{"formula": "Sr2CaPd3Sb4", "sg": "No. 21", "case": "In_Pd center (8-fold site), 1 out of 9", "xc": "MACE-MPA-0 (machine-learned potential)", "ΔE_sub [eV]": 0.4}
{"formula": "HfZrAsP", "sg": "No. 187", "case": "Se_P center, 1 out of 8", "xc": "MACE-MPA-0 (machine-learned potential)", "ΔE_sub [eV]": 0.9}